Ta3S5 [P1, No. 1] by DFT (r2SCAN) -> density of states at the Fermi level 0.057 per eV per atom
La4SnSeS2 [P2/m, No. 10] by r2SCAN+rVV10 -> density of states at the Fermi level 0.40 per eV per atom
Ba2Pt6InSi [C2/m, No. 12] by DFT (r2SCAN) -> density of states at the Fermi level 0.34 per eV per atom
TaSeS [P3m1, No. 156] by r2SCAN+rVV10 -> density of states at the Fermi level 0.52 per eV per atom
CaMgPt2Si2 [P-3m1] by DFT (r2SCAN) -> density of states at the Fermi level 0.35 per eV per atom
La2Ni4PdGa3 [P-4m2] by DFT (r2SCAN) -> density of states at the Fermi level 0.67 per eV per atom
Fe3Rh2Pt [P4/mmm, No. 123] by DFT (r2SCAN) -> density of states at the Fermi level 0.52 per eV per atom
ordered Ba0.5Ca0.5GaAl [P-3m1, No. 164] by DFT (r2SCAN) -> density of states at the Fermi level 0.47 per eV per atom
Sc4MgPdCu2 [R-3m, No. 166] by DFT (r2SCAN) -> density of states at the Fermi level 0.71 per eV per atom
LaMnAs2 [I4/mmm, No. 139] by DFT (r2SCAN) -> density of states at the Fermi level 0.68 per eV per atom
TiNbSi2P2 [P4mm] by DFT (r2SCAN) -> density of states at the Fermi level 0.27 per eV per atom
LaZnAsN [P63mc, No. 186] by DFT (r2SCAN) -> density of states at the Fermi level 0.85 per eV per atom
Zr6FeCo5 [Cmmm, No. 65] by DFT (r2SCAN) -> density of states at the Fermi level 0.53 per eV per atom
Ti3Pt2Ga2 [C2/m] by DFT (r2SCAN) -> density of states at the Fermi level 0.39 per eV per atom
Ba2Au3Al4Si [P-4m2, No. 115] by DFT (r2SCAN) -> density of states at the Fermi level 0.52 per eV per atom
Ce6US12 [R-3, No. 148] by r2SCAN+rVV10 -> density of states at the Fermi level 1.05 per eV per atom
La5NiZn2 [Pbam] by DFT (r2SCAN) -> density of states at the Fermi level 0.78 per eV per atom
Ba2PdCu3Ge4 [P-4m2, No. 115] by DFT (r2SCAN) -> density of states at the Fermi level 0.48 per eV per atom
Ac4AuI5 [C2/m, No. 12] by r2SCAN+rVV10 -> density of states at the Fermi level 0.38 per eV per atom
RhPdAs [F-43m] by DFT (r2SCAN) -> density of states at the Fermi level 0.60 per eV per atom
Cu2NiS3 [Cc, No. 9] by DFT (r2SCAN) -> density of states at the Fermi level 0.63 per eV per atom
YZr2Rh [P4mm, No. 99] by DFT (r2SCAN) -> density of states at the Fermi level 0.90 per eV per atom
Hf4V2In5 [P2/m, No. 10] by DFT (r2SCAN) -> density of states at the Fermi level 0.42 per eV per atom
CaPd6As4 [P-6m2] by DFT (r2SCAN) -> density of states at the Fermi level 0.53 per eV per atom
CoIrP [F-43m, No. 216] by DFT (r2SCAN) -> density of states at the Fermi level 0.35 per eV per atom
Co2Ga3 [P-3m1, No. 164] by DFT (r2SCAN) -> density of states at the Fermi level 0.62 per eV per atom
ScZrAu6 [Pmm2, No. 25] by DFT (r2SCAN) -> density of states at the Fermi level 0.38 per eV per atom
ErPdAl [Pnma, No. 62] by DFT (r2SCAN) -> density of states at the Fermi level 0.40 per eV per atom
La2TiRh3Ge4 [P-4m2, No. 115] by DFT (r2SCAN) -> density of states at the Fermi level 0.68 per eV per atom
MnWO4 [I-4m2, No. 119] by r2SCAN+U -> density of states at the Fermi level 0.039 per eV per atom
CsCl-type DyMg by DFT (r2SCAN) -> density of states at the Fermi level 1.28 per eV per atom
Mg2Ag7Al2 [Imm2, No. 44] by DFT (r2SCAN) -> density of states at the Fermi level 0.21 per eV per atom